DFT results

Crystal  Case  Functional  Remark  E_th (thermochemical, 0 K) [eV]
dissociative electron capture by Bi(NH2) to form Bi + NH2⁻ in the gas phase  -  ωB97M-V//ωB97X-D3(BJ)  not checked against measurements  1.40
the gas-phase dissociative ionization e⁻ + CoCl2 → CoCl⁺ + Cl + 2 e⁻  -  B2GP-PLYP-D3(BJ)//ωB97X-D3(BJ)  not checked against measurements  12.85
gas-phase dissociative electron attachment e⁻ + Nb(NtBu)H2 → Nb(NtBu)H⁻ + H  -  r2SCAN-D4//ωB97X-D3(BJ)  not checked against measurements; a ground state's spin is unsure  2.14
the gas-phase ion-pair formation e⁻ + TeMe(SMe) → Te(SMe)⁻ + CH3⁺ + e⁻  -  CCSD(T)//ωB97X-D3(BJ)  not checked against measurements  9.98
gas-phase dissociative electron attachment e⁻ + IrCp(C2Me2)(CO) → IrCp(C2Me2)⁻ + CO  C2Me2: 2-butyne  r2SCAN-D4//ωB97X-D3(BJ)  not checked against measurements  1.41
gas-phase dissociative electron attachment e⁻ + BMeCl2 → BMeCl⁻ + Cl  -  r2SCAN-D4//ωB97X-D3(BJ)  not checked against measurements  4.71
reaction Ru(O2CH)2(g) + e⁻ → Ru(O2CH)⁺(g) + O2CH(g) + 2e⁻  -  B2GP-PLYP-D3(BJ)//ωB97X-D3(BJ)  not checked against measurements  12.45
the gas-phase dissociative ionization e⁻ + SiF2(NMe2) → SiF2⁺ + NMe2 + 2 e⁻  -  PBE0-D3(BJ)//ωB97X-D3(BJ)  not checked against measurements  12.73
gas-phase dissociative ionization e⁻ + SbH2(iPr) → SbH2⁺ + iPr + 2 e⁻  -  CCSD(T)//ωB97X-D3(BJ)  not checked against measurements  10.73
gas-phase ion-pair formation e⁻ + CH3C≡CH → CH3CC⁺ (rearranged) + H⁻ + e⁻  parent molecule: propyne  CCSD(T)//ωB97X-D3(BJ)  not checked against measurements  13.62
electron-impact cracking of SiF2ClI gas to SiF2I⁺ + Cl + 2e⁻  -  r2SCAN-D4//ωB97X-D3(BJ)  not checked against measurements  12.92
gas-phase ion-pair formation e⁻ + Ga(iPr) → Ga⁺ + iPr⁻ + e⁻  -  ωB97M-V//ωB97X-D3(BJ)  not checked against measurements  8.41
the gas-phase ion-pair formation e⁻ + SnCl2 → SnCl⁺ + Cl⁻ + e⁻  -  PBE0-D3(BJ)//ωB97X-D3(BJ)  not checked against measurements  7.59
the gas-phase dissociative electron attachment e⁻ + 2-C4F8 → CF3CFCFCF2 + F⁻  parent molecule: (E)-octafluoro-2-butene  B2GP-PLYP-D3(BJ)//ωB97X-D3(BJ)  not checked against measurements  1.46
the gas-phase dissociative electron attachment e⁻ + BMe(OEt) → B(OEt) + CH3⁻  -  PBE0-D3(BJ)//ωB97X-D3(BJ)  not checked against measurements  2.68
gas-phase ion-pair formation e⁻ + borazine → H5B3N3⁺ (SMILES [B]1NBNBN1) + H⁻ + e⁻  -  CCSD(T)//ωB97X-D3(BJ)  not checked against measurements  10.62